compound; symmetry; system; measured; method; remark; theoretical E_gap [eV]
La₂O₅Si; C2/c; +3% isotropic strain within the (001) plane; La2O5Si (P21/c): optical gap = 4.94 eV (undoped, indirect-allowed Tauc plot, diffuse reflectance); PBEsol; -; 4.05
As₃PbPd₄Sr₂; P-4m2; -2.25% isotropic strain within the (110) plane; -; HSE06; -; 0.00
AlAsB₅N₅; P-6m2; -; -; rev-vdW-DF2; doubtful: two programs disagree under rev-vdW-DF2; 0.54
Ni₆Pd₂Pt; C2/m; -; -; r2SCAN; -; 0.00